[EAM (force field)] CoNiCu₂ in P2/c, monoclinic, 2:2 superlattice: shear modulus (Hill average) = 60.03 GPa, Young's modulus (Hill average) = 157.7 GPa
[DFT-PBEsol] In₆PNAs₄ in Pmm2, orthorhombic, 1:1 superlattice (remark: doubtful): shear modulus (Hill average) = 29.05 GPa, Young's modulus (Hill average) = 75.65 GPa, Poisson's ratio (Hill average) = 0.302, Vickers hardness (empirical estimate) = 4.386 GPa, longitudinal speed of sound in a polycrystal = 4.249 km/s, transverse speed of sound in a polycrystal = 2.262 km/s
[MACE-MPA-0 (machine-learned potential)] Ti₄Ag₂LiCu in P4mm, tetragonal, 1:1 superlattice: shear modulus (Hill average) = 29.99 GPa, Young's modulus (Hill average) = 79.25 GPa, elastic constant C11 = 148.5 GPa, elastic constant C12 = 32.14 GPa, elastic constant C13 = 62.90 GPa, elastic constant C33 = 75.03 GPa
[MACE-MPA-0 (machine-learned potential)] MgCd3Se2S2 in Cmm2, 1 + 1 superlattice: shear modulus (Hill average) = 14.79 GPa, Young's modulus (Hill average) = 40.04 GPa, highest zone-centre vibration of the computed cell = 291.5 cm⁻¹
[MACE-MPA-0 (machine-learned potential)] CoPt₂Cu₃ in P3m1, trigonal: shear modulus (Hill average) = 70.54 GPa, Young's modulus (Hill average) = 187.5 GPa, elastic constant C11 = 311.1 GPa, elastic constant C12 = 138.5 GPa, elastic constant C13 = 113.2 GPa, elastic constant C33 = 297.9 GPa
[EAM (force field)] FeCoPd in P3m1, trigonal: shear modulus (Hill average) = 52.78 GPa, Young's modulus (Hill average) = 143.1 GPa, elastic constant C11 = 263.9 GPa, elastic constant C12 = 130.5 GPa, elastic constant C13 = 106.0 GPa, elastic constant C33 = 275.1 GPa
[DFT-PBE] BaSrCl₄ in P4/mmm, tetragonal, 1:1 superlattice: shear modulus (Hill average) = 12.11 GPa, Young's modulus (Hill average) = 32.26 GPa, Poisson's ratio (Hill average) = 0.332, longitudinal speed of sound in a polycrystal = 3.850 km/s, transverse speed of sound in a polycrystal = 1.931 km/s, elastic Debye temperature = 204.7 K
[PET-OMat-S (machine-learned potential)] Cu₃TeSe in Pm, monoclinic, 2:2 superlattice: shear modulus (Hill average) = 11.62 GPa, Young's modulus (Hill average) = 32.96 GPa, Poisson's ratio (Hill average) = 0.418, longitudinal speed of sound in a polycrystal = 3.393 km/s, transverse speed of sound in a polycrystal = 1.274 km/s, elastic Debye temperature = 163.0 K